Q: What does r2SCAN+rVV10 give for a surface Ge atom (bonded to Cl and 2 Ge, and to O of the adsorbate; 1.0 Å below the adsorbate-free surface's top heavy atom) beside reacted RuO4 (inserted into a surface bond) on Cl-covered Ge(100)-p(2×1) with all dimers doubly occupied (one Cl per dimer Ge) (adsorbed at a surface density of 0.78 × 10¹⁴ per cm²) (remark: other products may be lower)?
A: The interatomic distance between bonded Ge and Cl atoms is 2.15 Å, the d<sub>min</sub>(Ge–Ge) is 2.45 Å, the maximum Ge–Ge bond length is 2.71 Å and the interatomic distance of the Ge-O bond (substrate to adsorbate) is 1.81 Å.